[r2SCAN] orthorhombic BaCaPd₂In₄ [Amm2, No. 38]: nearest neighbours (Pd–In) = 2.75 Å, nearest neighbours (Ca–Pd) = 2.99 Å, nearest neighbours (Ba–Pd) = 3.00 Å
[r2SCAN+rVV10] triclinic C₁₁H₁₄ClNO [P1̄, No. 2]: mean Bader basin volume (C) = 9.2 Å³, mean Bader basin volume (H) = 6.3 Å³, mean Bader basin volume (O) = 16.3 Å³, mean Bader basin volume (N) = 13.9 Å³, mean Bader basin volume (Cl) = 30.0 Å³